Computed values

scandium solute at the Σ11[1-10](113) symmetrical tilt grain boundary in face-centered cubic iridium, solute coverage of one atom per 0.86 nm²; RPBE (remark: the same calculation in r2SCAN missed its lab check); solute segregation energy to the lowest-energy site from a substitutional site in bulk Ir (negative if bound) -0.29 eV
Co at the Ir(111)/3C-SiC(111) coincidence interface with Si-terminated SiC, most compressed Ir site substituted (one solute per 0.77 nm²), 4:3 commensurate cells, misorientation 30°, SiC strains 1.9% and 1.9%; r²SCAN (remark: not checked against measurements; an idealized interface, with no sites tried inside the SiC); E_seg relative to a substitutional site in bulk Ir (negative if bound) -0.01 eV
Co at the coincidence interface of Ir(111) with N-terminated TiN(111), one solute atom per 1.02 nm², matched at 16:13 surface cells, rotated by 13.9°, TiN strained by 0.8% and 0.8%; PBEsol (remark: not checked against measurements; an idealized interface, with no sites tried inside the TiN); solute segregation energy to the lowest-energy site from a substitutional site in bulk Ir (negative if bound) -0.82 eV
S at the Ir(111)/α-quartz SiO2(0001) coincidence interface with O-terminated SiO2, lowest-energy interstitial position, area per solute 0.83 nm², commensurate at 13:4 surface cells, twist angle of 13.9°, in-plane strains of -0.4% and -0.4% in SiO2; r²SCAN (remark: not checked against measurements; an idealized interface, with no sites tried inside the SiO2; the partner has distorted); E_seg relative to a substitutional site in bulk Ir (negative if bound) -2.97 eV